DFT results

With rev-vdW-DF2, we obtain for the (110) surface of Hf3CN2 [I4/mmm] (9.2 Å film) (remark: doubtful: it includes the strain energy of another functional's geometry) a γ_surf of 1.9 J/m^2.

With PBEsol, we obtain for the (110) surface of VAu4 [I4/m] (4.5 Å film) a γ_surf of 1.3 J/m^2.

With PBEsol, we obtain for P substituting for As in Rh4SbAs [R-3m] (25% P) a length of lattice vector a of 4.100 Å, a cell length c of 20.14 Å, a mean dopant–neighbour distance over the 8 closest atoms of 2.409 Å and a relative variation of the volume per atom of -1.120 %.

Calculations on a B-on-Si substitution (site 2 of 5) in CSi₅ [No. 156] (1 in 20) with GFN1-xTB (tight binding) yield a DOS within ~0.4 eV of EF of 0.147 states/eV per atom.